{"compound": "Ag2CuInSe4", "space_group": "I-42m", "method": "r²SCAN", "dNN(Cu–Se) [Å]": 2.41, "dNN(In–Se) [Å]": 2.62, "dNN(Ag–Se) [Å]": 2.66}
{"compound": "RuW2Se4", "space_group": "P-1", "method": "r²SCAN", "dNN(Ru–Se) [Å]": 2.48, "dNN(W–Se) [Å]": 2.52}
{"compound": "CuAlF6", "space_group": "R-3", "method": "r²SCAN", "dNN(Al–F) [Å]": 1.81, "dNN(Cu–F) [Å]": 1.89}
{"compound": "PbCrAsO6", "space_group": "P312", "method": "r2SCAN+U", "dNN(As–O) [Å]": 1.83, "dNN(Cr–O) [Å]": 1.86, "dNN(Pb–O) [Å]": 2.52}
{"compound": "YNiRu2C", "space_group": "P4/mmm", "method": "r²SCAN", "dNN(Ni–C) [Å]": 1.96, "dNN(Ru–C) [Å]": 2.08, "dNN(Y–Ru) [Å]": 2.86}
{"compound": "Cs3PuF7", "space_group": "Cm", "method": "r2SCAN+U", "dNN(Pu–F) [Å]": 2.21, "dNN(Cs–F) [Å]": 2.82}
{"compound": "monoclinic lanthanum cobalt manganese oxide", "method": "r2SCAN+U", "dNN(Mn–O) [Å]": 1.91, "dNN(Co–O) [Å]": 2.05, "dNN(La–O) [Å]": 2.42}
{"compound": "KNiIrBr6", "space_group": "P312", "method": "r2SCAN+U+rVV10", "dNN(Ir–Br) [Å]": 2.49, "dNN(Ni–Br) [Å]": 2.55, "dNN(K–Br) [Å]": 3.21}
{"compound": "Sc3Te2Se", "space_group": "C2/m", "method": "r²SCAN", "dNN(Sc–Se) [Å]": 2.68, "dNN(Sc–Te) [Å]": 2.88}
{"compound": "HfTi2In", "space_group": "P4/mmm", "method": "r²SCAN", "dNN(Hf–Ti) [Å]": 3.00, "dNN(Ti–In) [Å]": 3.00}
{"compound": "NbVGaC", "space_group": "P6_3mc", "method": "r²SCAN", "dNN(V–C) [Å]": 2.03, "dNN(Nb–C) [Å]": 2.18, "dNN(V–Ga) [Å]": 2.70}
{"compound": "BaPtAl6", "space_group": "P4/mmm", "method": "r²SCAN", "dNN(Pt–Al) [Å]": 2.59, "shortest Al–Al distance [Å]": 2.66, "dNN(Ba–Al) [Å]": 3.39}
{"compound": "ordered In0.5Ga0.5S", "space_group": "I4/mcm", "method": "r²SCAN", "dNN(Ga–S) [Å]": 2.30, "shortest In–In distance [Å]": 3.04}
{"compound": "CaRu4B4", "space_group": "P4_2/n", "method": "r²SCAN", "shortest B–B distance [Å]": 1.78, "dNN(Ru–B) [Å]": 2.13, "dNN(Ca–B) [Å]": 2.90}
{"compound": "NbV5Mo4", "space_group": "P4/mmm", "method": "r²SCAN", "dNN(V–Mo) [Å]": 2.62, "dNN(Nb–V) [Å]": 2.74}
{"compound": "MnGaAlO4", "space_group": "Cmcm", "method": "r2SCAN+U", "dNN(Al–O) [Å]": 1.75, "dNN(Ga–O) [Å]": 1.82, "dNN(Mn–O) [Å]": 2.18}